bare molybdenum(110), reaction [C4H10N]* + MoCl5 → Cl* + [C4H10N]MoCl4 at a full inhibitor layer of butylamine (bound by BuNH2 → C4H10N* + ½ H2; 5.9 per nm²), 1.54 nm² supercell
functional: rev-vdW-DF2//r2SCAN+rVV10
remark: not checked against measurements; the top may be a constrained point on the way into the layer
transition-state energy (relative to the separated reactants): 1.26 eV

Ge_Se substitutional impurity in free-standing monolayer GeSe with a puckered honeycomb lattice
functional: rev-vdW-DF2
remark: the same atoms are lower as another defect; not checked against measurements
formation energy when neutral (from diamond-structure Ge and solid Se): 2.08 eV
formation energy when neutral (Ge-rich): 1.79 eV
formation energy when neutral (Se-rich): 2.37 eV